Computed values

- B in an interstitial site at the commensurate WSi₂(110)/TiN(111) interface, WSi₂ in its tetragonal form and TiN with Ti termination, A = 0.71 nm² per solute, coincidence lattice of 4:9 surface meshes, azimuthal rotation 0.2°, TiN strained by 1.2% and 0.4%: PBEsol (remark: not checked against measurements; an idealized interface, with no sites tried inside the TiN) segregation energy from an interstitial site in bulk WSi2 (negative if bound) (most stable site) -2.43 eV
- the gas-phase dissociative electron attachment e⁻ + InMe(OH2) → In(OH2) + CH3⁻: B2GP-PLYP-D3(BJ)//ωB97X-D3(BJ) (remark: not checked against measurements) thermochemical threshold energy at 0 K 2.32 eV